{"compound": "Si(100)-(2×1):H with one H on each dimer atom", "system": "etch step (*Ge)2(*SiH)SiH + F2(g) → (*Ge)2SiHF + *SiHF (F2 breaking the Si-Si dimer bond; Ge in place of two of the site's Si neighbours), 1.18 nm² supercell", "method": "rev-vdW-DF2//r2SCAN+rVV10", "remark": "not checked against measurements", "ΔE_rxn (separated reactants → product) [eV]": -7.52, "minimum ΔE_rxn over the sites sampled (separated reactants → product) [eV]": -7.59}
{"compound": "Pca2_1 ZrO2:(Y,Ti) with 12.5% Y and 6.25% Ti on the cation sublattice and 3.12% charge-compensating V_O on the O sublattice", "system": "zero stress, one Zr26Y4Ti2O62 special quasirandom structure (SQS)", "method": "DFT (PBEsol)", "remark": "not checked against measurements; the polar phase is strongly distorted", "average high-frequency dielectric constant ε∞": 5.41}
{"compound": "gas-phase dissociative ionization e⁻ + HfCl2(NMe2)2 → HfCl2(NMe2) + NMe2⁺ + 2 e⁻", "method": "r2SCAN-D4//ωB97X-D3(BJ)", "remark": "not checked against measurements; a ground state's spin is unsure; the ion is taken intact, though it has a lower isomer", "thermodynamic energy threshold E_thr at 0 K [eV]": 12.54}
{"compound": "α-cristobalite SiO2 (101) with silanol number αOH = 4.9 nm⁻² (single silanols)", "system": "surface O atom (bonded to Si, and to Mo of the adsorbate; 0.1 Å above the adsorbate-free surface's top heavy atom) beside the adsorbed product of the step O-MoOCl3* + H2O → O-MoCl3(OH)2* (earlier: MoOCl4 binds at O-H and loses Cl as HCl), at a coverage of 0.61/nm²", "method": "HSE06 ΔSCF on r2SCAN+rVV10 geometries", "remark": "its lab check passed, but had no case like this; the product may have lower forms", "O 1s binding energy (referenced to the vacuum level of the adsorbate-free surface, calibrated to one measured line) [eV]": 537.74, "EB(O 1s) − EB(substrate O 1s) [eV]": -0.21}
{"compound": "aqueous Si-O scission with HF as the etching species (SiF3-OGe(OH)3 cluster for SiGe oxide)", "system": "3 extra explicit H2O, [etchant] = 1 M, associative pathway", "method": "ωB97M-V/C-PCM//B3LYP-D4", "remark": "this method missed its lab check; the change with temperature is unreliable", "log10 of the Eyring rate constant per bond (s⁻¹) at 80 °C and 1 M etchant": 4.9}
{"compound": "pyridine/Cu(111), clean surface", "system": "non-dissociative adsorption, θ = 1.14 nm⁻²", "method": "r2SCAN+rVV10", "length of the shortest adsorbate-to-surface N-Cu bond [Å]": 2.06}
{"compound": "single N-for-O substitution in a low-density model of amorphous InGaZnO4 at 5.24 g/cm³", "system": "on a threefold-coordinated O site with Ga (1.81, 1.85 Å) and Zn (2.01 Å) neighbors in the pristine host", "method": "DFT (r2SCAN)", "remark": "a learned potential made the glass; not checked against measurements, and a related check on crystals missed; the RPA puts such levels lower in energy; one site in one model; may include the glass's own relaxation; includes a lasting rearrangement of the glass", "transition level (−/+) below Ec [eV]": 0.74}
{"compound": "wet-etch step in which HF in water breaks the Si-O bond of the SiO2 cluster model Si(OH)3-OSi(OH)F2", "system": "3 extra explicit H2O, [etchant] = 1 M, associative pathway", "method": "PBE0-D3(BJ)/SMD//B3LYP-D4", "remark": "this method missed its lab check", "relative Gibbs energy of the pre-reactive complex (25 °C, separated reactants as zero) [kJ/mol]": 0.9, "Gibbs free energy of the first transition state (Si-F bond formation and 2 H transfers) relative to the separated reactants at 25 °C [kJ/mol]": 37.0, "relative Gibbs energy of the intermediate adduct (25 °C, separated reactants taken as zero) [kJ/mol]": 22.7, "G(TS2) − G(separated reactants) for Si–O bond breaking with H transfer at 25 °C [kJ/mol]": 36.2, "ΔGPC relative to isolated reactants (T = 25 °C) [kJ/mol]": -5.1}
{"compound": "GaN (space group P63mc) doped with 2.7×10²¹ cm⁻³ Mg (6.25% of the Ga sublattice)", "system": "periodically doped with neutral impurities, r2SCAN cell parameters from before doping, excluding SOC", "method": "HSE06 on r2SCAN geometries", "remark": "this method missed its lab check", "theoretical band gap change of the undoped host at the same hole concentration in a jellium background [eV]": -0.048, "absorption-edge upshift ΔE (undoped host + jellium, same hole concentration p) [eV]": 0.483, "optical effective mass m*_opt of the dopant-free host with as many holes and a uniform neutralizing background [m_e]": 1.26, "unscreened plasmon energy of the undoped host at matched hole density in a homogeneous neutralizing background [eV]": 1.74}
{"compound": "gas-phase reaction Ir(Me-amd)(chd) → Ir(chd) + Me-amd", "system": "Me-amd: N,N'-dimethylacetamidinato, chd: 1,3-cyclohexadiene", "method": "PBE0-D3(BJ)", "remark": "not checked against measurements", "enthalpy of bond dissociation at 298 K [kJ/mol]": 466.5, "ΔS(298 K, 1 bar) for the reaction [J/(mol K)]": 201}
{"compound": "substitutional nitrogen impurity (N_O) in an amorphous oxide of In and Zn in the atomic ratio 5:1", "system": "on a threefold-coordinated O site with In neighbors at 2.06, 2.13 and 2.24 Å in the pristine host", "method": "HSE06 (relaxed in HSE06)", "remark": "a learned potential made the glass; not checked against measurements, and a related check on crystals missed; one site in one model", "reaction energy Er for occupying the vacant O site from ½N2 (charge state going from 0 to -1, electron chemical potential at the CBM, negative if downhill) [eV]": 1.42}
{"compound": "[Co(C5H5N)(H2O)5]²⁺(aq)", "system": "octahedral, quartet, ligand bound by 1 ring N; ligand, in any protonation state: pyridine", "method": "B3LYP-D4/C-PCM with no outer waters", "cobalt–ring nitrogen bond length [Å]": 2.108, "shortest Co–O(water) distance [Å]": 2.132, "longest Co–OH2 bond length [Å]": 2.148}
{"compound": "In-site P near the HfO2/InP(001) interface with indium-terminated InP", "system": "3.6 Å into the InP from interface 1, the upper cation-terminated (001) face of InP against HfO2, at a site bonded to 4 P, Fermi level at the VBM of InP, against black P and tetragonal In", "method": "HISS", "remark": "one site in one model; a hybrid's energy for a metal is a doubtful reference; not checked against measurements", "formation energy of the 0 charge state [eV]": 2.84}
{"compound": "defect complex V_O + 2 F near the heterointerface of an amorphous HfO2 film on amorphous InGaZn4O7", "system": "z = 1.0 Å into amorphous HfO2, with z = 0 at interface 1", "method": "DFT (r2SCAN)", "remark": "one site in one model; the defect moves or rebonds away from this site; a lower structure may be missing; not checked against measurements", "defect passivation energy, F2 molecule reference, mid-gap Fermi level of amorphous InGaZn4O7 (negative = energy released) [eV]": -5.14, "ΔE for passivation by 2 HF with H2 released, negative if exothermic, EF at mid-gap of a-InGaZn4O7 [eV]": 0.50}
{"compound": "amorphous Si28B6P4O75 (BPSG, 3 B : 2 P : 14 Si)", "system": "reaction Si-O + H2O → Si-OH + H-O of one molecule with one Si-O bond, for one 1.62 Å Si–O bond chosen for its low-energy transition state, attacked Si coordinated by 4 O, leaving O by 2 Si, Si–O–Si angle 133°", "method": "rev-vdW-DF2 on r2SCAN+rVV10 geometries", "remark": "barely checked against measurements; the glass is a bond-switching model; probably about 0.2 eV too low, to judge by coupled cluster on molecules", "energy of the transition state with respect to the separated reactants (free molecule and glass) [eV]": 0.29, "activation energy Ea from the lowest-energy pre-reaction state at the bond [eV]": 1.24}
{"compound": "dissociative electron attachment to gas-phase GaCl2Br yielding GaCl2⁻ + Br", "method": "B2GP-PLYP-D3(BJ)//ωB97X-D3(BJ)", "remark": "not checked against measurements", "thermodynamic energy threshold E_thr at 0 K [eV]": 0.52}